Within PET-MAD-S 1.6+D3(BJ) (machine-learned potential), substitutional I on the Se site (next to 4 Cd) in Cd$_2$ZnS$_2$Se (R3) (site fraction 1/4) is found to have a substitution energy of 0.75 eV.